Computed values

| compound | system | functional | remark | EIS relative to neutral site + H₂O(g) [eV] | apparent reaction barrier measured from the isolated neutral site and gaseous H₂O [eV] | final-state energy relative to the isolated neutral site and gas-phase H₂O [eV] |
|---|---|---|---|---|---|---|
| normal Si-O bond in the near-interface region of SiO₂ on the polar faces of Al₀.₂₅Ga₀.₇₅N | 1.6 Å into the amorphous SiO2 from interface 1, the metal face, (0001), of Al0.25Ga0.75N against SiO2, total charge 0, reaction: Si-O + H2O → Si-OH + H-O | r2SCAN | one path at one site in one model; may include a change elsewhere in the stack; not checked against measurements | -1.26 | 0.57 | -2.48 |
| an O vacancy near the interface of HfO2/SiO2 on Si0.5Ge0.5(001) strained to Si | 1.1 Å into the amorphous SiO2 from interface 1, the upper (001) face of Si0.5Ge0.5 against SiO2, total charge 0, reaction: Si-Si + H2O → Si-OH + H-Si | HISS | one path at one site in one model; may include a change elsewhere in the stack; not checked against measurements | -0.12 | 0.24 | -2.88 |